* V_Ga near the SiO2/(1-100)-oriented GaN interface, 6.2 Å into the GaN from interface 2, at a site bonded to 4 N: HISS (remark: one site in one model; the same calculation in HSE06 missed its lab check) 0/-1 CTL relative to the GaN VBM 1.66 eV, -1/-2 CTL relative to the GaN VBM 2.43 eV, -2/-3 CTL relative to the GaN VBM 2.90 eV